Al/Ta-codoped HfO2 in the antipolar Pbca phase, 6.25 cation% Al and 6.25 cation% Ta, Hf28Al2Ta2O64 SQS supercell, one configuration, matched to the polar phase's (001) plane at +2% biaxial strain, own lowest-energy orientation | r2SCAN+rVV10 | O effective coordination number 3.3 | average bond distance of O to its bonded neighbors 2.123 angstrom
P21/c-phase Hf0.5Zr0.5O2 with 3.12% of the cation sites taken by Sc and 1.56% of the anion sites taken by F, 0 GPa, Zr16Hf15ScO63F quasirandom supercell, single configuration | r2SCAN+rVV10 | O effective coordination number 3.4 | average bond distance of O to its bonded neighbors 2.134 angstrom | F effective coordination number 2.9 | average bond distance of F to its bonded neighbors 2.188 angstrom
centrosymmetric orthorhombic (Pbcn) HfO2 with Sr dopants on 6.25% and Nb dopants on 12.5% of the metal sites, 0 GPa, Hf26Nb4Sr2O64 quasirandom supercell, single configuration | r2SCAN+rVV10 | O effective coordination number 2.8 | average bond distance of O to its bonded neighbors 2.071 angstrom